ωB97M-V//r2SCAN+rVV10 gives the reaction Si2H5* → SiH* + SiH4(g) (elimination from an adsorbed fragment; the group's SiH3 leaves with one of its own H atoms) at two bonded surface atoms (Ge-Si2H5 and Ge-H) on otherwise H-covered Ge(110) (1.36 nm² cell) (remark: not checked against measurements) an activation energy E_a of 1.83 eV, an energy barrier of the reverse surface reaction, from adsorbed products of -0.04 eV and a ΔE‡_overall, largest rise from any state to a subsequent one, desorption step included of 2.17 eV.